First-principles data

crystal, space group, method, result
FeCo3Rh4Si4, Pm, DFT-PBEsol, volume 11.7 Å³ per atom
Mg3SbN, R-3m, DFT-r2SCAN, formation energy -0.72 eV per atom